First-principles data

amorphous SiO2 with 4.1 OH per nm², band of the O-C stretch of CH3 bonded to O (mixed with the Si-O stretch of O bonded to Hf and Si; 2 modes per cell) at the reacting site after the step O-H* + O-Hf(OMe)3* → (O)2Hf(OMe)2* + MeOH (earlier: Hf(OMe)4 monomer binds at O-H and loses OMe as MeOH), 1.5 nm² cell | PBEsol (remark: not checked against measurements; one small patch, and a learned potential made the glass; the product may have lower forms; rough, from few k-points) | in-plane IR intensity per cell (x + y) 520 km/mol
amorphous Si<sub>3</sub>N<sub>4</sub> surface terminated with 4.3 NH<sub>2</sub> and 4.3 NH groups per nm², band of the bend of NH bonded to Hf and Si (mixed with the Si-N stretch of NH bonded to Hf and Si; Hf-N stretch of NH bonded to Hf and Si; one mode per cell) at the reacting site after the step N-H* + HfCl4 → N-HfCl3* + HCl, cell area 1.2 nm² | r2SCAN+rVV10 (remark: not checked against measurements; one small patch, and a learned potential made the glass; the product may have lower forms) | IR intensity per cell from the dynamic dipole normal to the surface 180 km/mol
Si(111), with one OH on each top Si atom, band of the symmetric C-H stretch of CH3 bonded to Si (3 modes per cell) at the reacting site after the step O-H* + SiMe3(NMe2) → O-SiMe3* + HNMe2, 1.2 nm² cell | PBEsol (remark: not checked against measurements; an idealized termination; the product may have lower forms; rough, from few k-points) | in-plane IR intensity per cell (x + y) 32 km/mol